Simulation summary

Q: What does transition-state theory on HSE06-D3(BJ)//r²SCAN+rVV10 give for the reaction O-H* + SiCl4 → O-SiCl3* + HCl (first ligand exchange) on hydroxylated β-Ga2O3(010), with 5.8 terminal OH and 5.8 bridging OH per nm² (1.37 nm² cell) (remark: r2SCAN+rVV10 missed its lab check on barriers; a higher saddle may lie on the way; other bonds change too)?
A: The log10(k$_{f}$/s⁻¹) at 100 °C starting from the adsorbed pre-reaction complex is 2.9, the log10(k$_{f}$/s⁻¹) at 200 °C starting from the adsorbed pre-reaction complex is 5.5, the log10(k$_{f}$/s⁻¹) at 300 °C starting from the adsorbed pre-reaction complex is 7.2 and the log10(k$_{f}$/s⁻¹) at 400 °C starting from the adsorbed pre-reaction complex is 8.3.

Task: estimate the transition-state theory on HSE06-D3(BJ)//r²SCAN+rVV10 result for the reaction O-H* + GeCl4 → O-GeCl3* + HCl (first ligand exchange) on hydroxylated α-phase Al$_{2}$O$_{3}$(0001) at 15.3 bridging OH per nm² (in-plane supercell area of 1.37 nm²) (remark: r2SCAN+rVV10 missed its lab check on barriers).
Answer: log10(k$_{f}$/s⁻¹) at 300 °C starting from the adsorbed pre-reaction complex 7.2 and log10(k$_{f}$/s⁻¹) at 400 °C starting from the adsorbed pre-reaction complex 7.9

Q: What does transition-state theory on rev-vdW-DF2//r²SCAN+rVV10 give for the etch step (*N)SiF3 + HF(g) + HF(g) → *NH + HF(g) + SiF4(g) (HF breaking the last Si-N back bond, with a second HF as the proton's relay; once the site has reacted with 2 HF) on amorphous Si3N4 with 4.3 NH2 and 4.3 NH per nm² (at a site where one Si atom starts bonded to F at 1.58, F at 1.58, F at 1.58, N at 1.67 Å, 1.16 nm² cell) (remark: r2SCAN+rVV10 missed its lab check on barriers; a higher saddle may lie on the way; its edge-sharing tetrahedra may be unusually reactive; one patch of a glass that a learned potential made; one site of one small amorphous model; the products lie above the transition state; the surface is metastable, as it has a lower form)?
A: The log10 of the rate coefficient in s⁻¹ for crossing the activation barrier from the adsorbed state, 25 °C is -11.7, the log10 of the rate coefficient in s⁻¹ for crossing the activation barrier from the adsorbed state, 250 °C is -1.6 and the log10 of the rate coefficient in s⁻¹ for crossing the activation barrier from the adsorbed state, 600 °C is 3.7.

Task: estimate the transition-state theory on HSE06-D3(BJ)//r²SCAN+rVV10 result for the reaction Cl* + H* → HCl(g) (recombinative desorption) at facing atoms of two dimer rows (Ge-Cl and Sn-H) on (001)-(2×1) surface of Ge, clean away from the reaction site (A = 2.56 nm² per surface cell) (remark: r2SCAN+rVV10 missed its lab check on barriers; the products lie above the transition state).
Answer: decadic logarithm of the kinetic constant for passing over the barrier, k in s⁻¹, at 300 °C 3.8, decadic logarithm of the kinetic constant for passing over the barrier, k in s⁻¹, at 400 °C 5.2 and decadic logarithm of the kinetic constant for passing over the barrier, k in s⁻¹, at 500 °C 6.2

Q: What does transition-state theory on rev-vdW-DF2//r²SCAN+rVV10 give for the reaction Si-H* + Ge(OEt)4 → Si-Ge(OEt)3* + EtOH (ligand exchange on a hydrogen-ended surface) on (2×1) dimer reconstruction of silicon (100) bearing one chemisorbed hydrogen atom on each dimer atom (in-plane supercell area of 1.18 nm²) (remark: not checked against measurements; crowded by its periodic images)?
A: The log10(k$_{f}$/s⁻¹) at 100 °C starting from the adsorbed pre-reaction complex is -5.1, the log10(k$_{f}$/s⁻¹) at 200 °C starting from the adsorbed pre-reaction complex is -1.3, the log10(k$_{f}$/s⁻¹) at 300 °C starting from the adsorbed pre-reaction complex is 1.2 and the log10(k$_{f}$/s⁻¹) at 400 °C starting from the adsorbed pre-reaction complex is 2.9.

Q: What does transition-state theory on HSE06-D3(BJ)//r²SCAN+rVV10 with a ωB97M-V cluster correction give for the reaction O-WF5* + Me2NNH2 → O-WF4(NHNMe2)* + HF (co-reactant's ligand exchange; following O-H* + WF6 → O-WF5* + HF; the grafted W is bonded to one O of the surface) on α-cristobalite SiO2(101) with 4.9 single silanols per nm² (1.63 nm² cell) (remark: r2SCAN+rVV10 missed its lab check on barriers)?
A: The log10(k$_{f}$/s⁻¹) at 100 °C starting from the adsorbed pre-reaction complex is -4.1, the log10(k$_{f}$/s⁻¹) at 200 °C starting from the adsorbed pre-reaction complex is -1.0, the log10(k$_{f}$/s⁻¹) at 300 °C starting from the adsorbed pre-reaction complex is 1.0 and the log10(k$_{f}$/s⁻¹) at 400 °C starting from the adsorbed pre-reaction complex is 2.4.

Task: estimate the transition-state theory on HSE06-D3(BJ)//r²SCAN+rVV10 result for the reaction F* + H* → HF(g) (recombinative desorption) at an adatom and the nearest rest atom (Ge-F and Ge-H) on otherwise clean 2×2 adatom reconstruction of Si(111) (A = 1.54 nm² per surface cell) (remark: r2SCAN+rVV10 missed its lab check on barriers).
Answer: decadic logarithm of the kinetic constant for passing over the barrier, k in s⁻¹, at 400 °C 0.1, decadic logarithm of the kinetic constant for passing over the barrier, k in s⁻¹, at 600 °C 3.2, decadic logarithm of the kinetic constant for passing over the barrier, k in s⁻¹, at 800 °C 5.1 and decadic logarithm of the kinetic constant for passing over the barrier, k in s⁻¹, at 1000 °C 6.4

Task: estimate the transition-state theory on RPBE//r²SCAN+rVV10 result for the reaction NH3(g) → NH2* + H* (dissociative adsorption; NH2 goes to the In adatom and H to the N rest atom) at an adatom and the nearest rest atom (bare In and bare N) on clean InN(000-1)-2×2 with In adatoms (1.30 nm² cell) (remark: r2SCAN+rVV10 missed its lab check on barriers).
Answer: lg(k/s⁻¹), adsorbed state → TS, at 400 °C 12.1, lg(k/s⁻¹), adsorbed state → TS, at 550 °C 12.2 and lg(k/s⁻¹), adsorbed state → TS, at 700 °C 12.3

Task: estimate the transition-state theory on r²SCAN+rVV10 result for the etch step *NH + HBr(g) → Br (on 3 Mo) + *NH-H (HBr splitting its H-Br bond; once the site has reacted with 1 HBr) on pristine β-Mo$_{2}$N(001) (surface area of 1.44 nm² per cell) (remark: not checked against measurements; a barrierless path may exist; a higher saddle may lie on the way; a lower path may exist; r2SCAN+rVV10's magnetism here may be an artefact; the saddle covers only a later part of the step; the surface is metastable, as it has a lower form).
Answer: log10 of the rate constant in reciprocal seconds for surmounting the barrier from the start of the path, at 25 °C -11.8, log10 of the rate constant in reciprocal seconds for surmounting the barrier from the start of the path, at 250 °C -1.1 and log10 of the rate constant in reciprocal seconds for surmounting the barrier from the start of the path, at 600 °C 4.6

Q: What does transition-state theory on r²SCAN+rVV10 give for the etch step *Sn + *OH + HF(g) + HF(g) → *Sn-F + HF(g) + H2O(g) (HF turning OH into H2O, with a second HF as the proton's relay) on hydroxylated rutile SnO2(110), with 4.7 terminal OH and 4.7 bridging OH per nm² (simulation cell of 1.29 nm²) (remark: not checked against measurements; sensitive to the slab's thickness; the products lie above the transition state)?
A: The log₁₀[k(25 °C)/s⁻¹] for reaction from the adsorbed complex is -1.3, the log₁₀[k(250 °C)/s⁻¹] for reaction from the adsorbed complex is 4.3 and the log₁₀[k(600 °C)/s⁻¹] for reaction from the adsorbed complex is 7.2.

Task: estimate the transition-state theory on rev-vdW-DF2//r²SCAN+rVV10 result for the reaction O-H* + AlCl3 → O-AlCl2* + HCl (first ligand exchange) on hydroxylated anatase TiO$_{2}$(001) surface with a terminal OH density of 4.7 nm⁻² (A = 1.28 nm² per surface cell) (remark: r2SCAN+rVV10 missed its lab check on barriers; this method's largest rise lies between other states).
Answer: lg(k/s⁻¹), adsorbed state → TS, at 100 °C 2.6, lg(k/s⁻¹), adsorbed state → TS, at 200 °C 4.7, lg(k/s⁻¹), adsorbed state → TS, at 300 °C 6.0 and lg(k/s⁻¹), adsorbed state → TS, at 400 °C 7.0

Task: estimate the transition-state theory on rev-vdW-DF2//r²SCAN+rVV10 result for the ligand transfer F* + Zn(C2H5)2 → C2H5* + ZnF(C2H5), which hands C2H5 to a top Hf atom (originally bonded to 6 F) on glassy HfF$_{4}$ (surface area of 1.39 nm² per cell) (remark: r2SCAN+rVV10 missed its lab check on barriers; one site of one small amorphous model; the products lie above the transition state).
Answer: log10 of the rate coefficient in s⁻¹ for crossing the activation barrier from the adsorbed state, 150 °C 9.2, log10 of the rate coefficient in s⁻¹ for crossing the activation barrier from the adsorbed state, 250 °C 9.8 and log10 of the rate coefficient in s⁻¹ for crossing the activation barrier from the adsorbed state, 350 °C 10.2

Task: estimate the transition-state theory on HSE06-D3(BJ)//r²SCAN+rVV10 result for the ligand transfer F* + AlCl2(CH3) → Cl* + AlFCl(CH3), which hands Cl to a top Al atom (originally bonded to 4 F and 2 O) on amorphous AlOF (1.39 nm² cell) (remark: r2SCAN+rVV10 missed its lab check on barriers; a lower path may exist; one site of one small amorphous model; the barrier may be largely the molecule's release from another site; the products lie above the transition state; the starting site has a lower form).
Answer: log10 of the rate coefficient in s⁻¹ for crossing the activation barrier from the adsorbed state, 150 °C -4.6, log10 of the rate coefficient in s⁻¹ for crossing the activation barrier from the adsorbed state, 250 °C -1.5 and log10 of the rate coefficient in s⁻¹ for crossing the activation barrier from the adsorbed state, 350 °C 0.6

Task: estimate the transition-state theory on RPBE//r²SCAN+rVV10 result for the reaction SiH2Cl* + H* → SiH2* + HCl(g) (elimination from an adsorbed fragment; the group's Cl leaves with the other site's H, and its Si atom bonds to that site) at an atom of a step's edge and a top atom bonded to it (C-SiH2Cl and Si-H) on otherwise H-covered 4H-SiC(0001) with bilayer steps (2.62 nm² cell) (remark: not checked against measurements; the reference surface relaxed to a lower form).
Answer: decadic logarithm of the kinetic constant for passing over the barrier, k in s⁻¹, at 1100 °C 5.4, decadic logarithm of the kinetic constant for passing over the barrier, k in s⁻¹, at 1350 °C 6.8 and decadic logarithm of the kinetic constant for passing over the barrier, k in s⁻¹, at 1600 °C 7.8

Task: estimate the transition-state theory on HSE06-D3(BJ)//r²SCAN+rVV10 result for the reaction S (adatom) + Si (top layer) → S (top layer) + Si (adatom) (an adatom's exchange into the top layer) on clean Si0.5Ge0.5(001)-2×1, strained to the lattice of Si (−2.0%) (2.36 nm² cell) (remark: not checked against measurements; its electronic state is in doubt; one random arrangement of the alloy; this method's largest rise lies between other states).
Answer: decadic logarithm of the kinetic constant for passing over the barrier, k in s⁻¹, at 400 °C 0.6, decadic logarithm of the kinetic constant for passing over the barrier, k in s⁻¹, at 600 °C 3.5, decadic logarithm of the kinetic constant for passing over the barrier, k in s⁻¹, at 800 °C 5.3 and decadic logarithm of the kinetic constant for passing over the barrier, k in s⁻¹, at 1000 °C 6.5

Q: What does transition-state theory on r²SCAN+rVV10 give for the reaction GeH2* → Ge* + H2(g) (elimination from an adsorbed fragment; the group's H leaves with one of its own H atoms) bridging the two atoms of one dimer (Ge and Ge) on otherwise H-covered Ge(001) with a (2×1) reconstruction (A = 2.56 nm² per surface cell) (remark: not checked against measurements; the surface rearranged as it relaxed)?
A: The decadic logarithm of the kinetic constant for passing over the barrier, k in s⁻¹, at 300 °C is 3.7, the decadic logarithm of the kinetic constant for passing over the barrier, k in s⁻¹, at 400 °C is 5.1 and the decadic logarithm of the kinetic constant for passing over the barrier, k in s⁻¹, at 500 °C is 6.1.